hexagonal silicon carbide in P6₃mc, 4H structure, compressive strain applied along [101̄0], other strain components free to relax
functional: r2SCAN meta-GGA
distance between the Si-C neighbours that the load stretches most (at 18% compressive strain): 1.874 Å
distance between the Si-C neighbours that the load stretches most (at 19% compressive strain): 1.881 Å
distance between the Si-C neighbours that the load stretches most (at 20% compressive strain): 1.889 Å